First-principles data

* Pd8Mg6SbAs (P2/m): rMS-RPBEl (remark: doubtful: it includes the strain energy of another functional's geometry) energy of mixing ΔE_mix (reference states: Mg3Pd4Sb and Mg3Pd4As, both in space group R-3m) 1.364 meV/atom